DFT results

gaseous B(SiH3), name: (silyl)boron by B2GP-PLYP-D3(BJ)//ωB97X-D3(BJ) (remark: not checked against measurements; a structure keeps a stray imaginary mode) → ionization energy without geometry relaxation 8.27 eV, adiabatic ionization potential 8.07 eV, vertical electron affinity EA_v 0.76 eV, adiabatic electron affinity E_ea 0.92 eV
gaseous IrMeCl2, name: dichloro(methyl)iridium by PBE0-D3(BJ)//ωB97X-D3(BJ) (remark: not checked against measurements) → ionization energy without geometry relaxation 9.23 eV, vertical electron affinity EA_v 2.47 eV, adiabatic electron affinity E_ea 2.64 eV, anion vertical electron detachment energy (VEDE) 2.79 eV